{"compound": "the gas-phase dissociative ionization e⁻ + F3NO → NF3 + O⁺ + 2 e⁻", "method": "B2GP-PLYP-D3(BJ)//ωB97X-D3(BJ)", "remark": "not checked against measurements", "thermochemical threshold energy at 0 K [eV]": 16.54}
{"compound": "O-site Cl dopant in amorphous InGaZnO (In/Ga/Zn = 4/2/3)", "system": "O site, original bond lengths Ga–O 1.82 Å, Zn–O 1.97 and 2.02 Å, In–O 2.26 Å", "method": "r²SCAN", "remark": "a learned potential made the glass; not checked against measurements; one site in one model; in a larger cell the conduction band may take its electrons; includes a lasting rearrangement of the glass", "transition level below conduction band (+1/-1) [eV]": -0.94}
{"compound": "Σ3 [1-10] (55-1)/(117) asymmetrical tilt grain boundary in diamond-structure carbon", "method": "r²SCAN", "remark": "the boundary was relaxed in a higher electronic state", "radius of the largest interstitial hole, to the nearest nucleus [Å]": 1.89}
{"compound": "the reaction dmpd* + O* → CH3C(CH2)CHC(CH2)CH2* + OH* on Ru(10-15)", "system": "dmpd: 2,4-dimethylpentadienyl", "method": "rev-vdW-DF2", "C-H distance in the transition state (breaking bond) [Å]": 1.53, "H-O distance in the transition state (forming bond) [Å]": 1.25, "magnitude of the transition state's imaginary frequency (rigid slab) [cm-1]": 1359, "net Bader charge on the adsorbate in the transition state [e]": -1.13, "zero-point correction to the forward barrier [eV]": -0.16}